DFT results

Calculations on an O atom (bonded to 2 In and 1 Zn; to 2 In, 1 Ga and 1 Zn without the defect; 2.57 Å from the defect) at an O vacancy holding one H (charge +1; as H on metal; the missing O was bonded to 1 In, 1 Ga and 2 Zn; nearest metals Ga at 1.9 Å, Zn at 2.3 Å, Zn at 2.4 Å, In at 2.5 Å and Zn at 3.2 Å) in non-crystalline InGaZnO4 with HSE06 on r2SCAN geometries (remark: such values missed their lab check; a learned potential made the glass) yield a ¹⁷O QCC (C_Q) of 3.82 MHz.